Hf3S4Se2 [P-3m1]
functional: LDA
calculated smallest direct gap: 1.153 eV

PbCaTi$_{2}$O$_{6}$ [I-42m]
functional: r2SCAN
calculated smallest direct gap: 2.182 eV

SnGeO2 [Cm]
functional: rSCAN
calculated smallest direct gap: 2.180 eV

Zn$_{3}$SeTe$_{2}$ [I-4m2], under uniaxial strain of +2.4% in the [001] direction
functional: PBE0@PBE
calculated smallest direct gap: 2.601 eV

chair graphane (CH)
functional: HSE06@PBE
calculated smallest direct gap: 4.858 eV

ordered Si$_{0.5}$Ge$_{0.5}$ [Cm], uniaxial [100] strain of +3%, laterally clamped
functional: GFN1-xTB (tight binding)
remark: doubtful: the gap is so narrow that the bands may be crossed or inverted
calculated smallest direct gap: 0.254 eV

Cd2Zn8S8TeSe [Pm], +1.5% uniaxial strain along [100], other dimensions held
functional: HSE06@PBE
calculated smallest direct gap: 1.478 eV

SiSSe [P3m1]
functional: PBE0
calculated smallest direct gap: 2.985 eV

ordered WS$_{1.5}$Se$_{0.5}$ [Cm], uniaxial [010] strain of -1.5%, laterally clamped
functional: vdW-DF-C09
calculated smallest direct gap: 1.505 eV

Ga$_{2}$Al$_{2}$GeO$_{8}$ [Cm], (001) in-plane biaxial strain of +1.6%
functional: PBE
calculated smallest direct gap: 2.548 eV

LiBiO$_{3}$ [R-3c], (0001) in-plane biaxial strain of -2%
functional: mBJ
calculated smallest direct gap: 1.274 eV
experiment: unstrained LiBiO3 (Pccn): optical gap 1.8 eV (diffuse reflectance)

Ge$_{2}$O$_{3}$H$_{2}$ [R-3], [11-20]–[1-100] shear strain: +2.25%
functional: HSE06@PBE
calculated smallest direct gap: 6.373 eV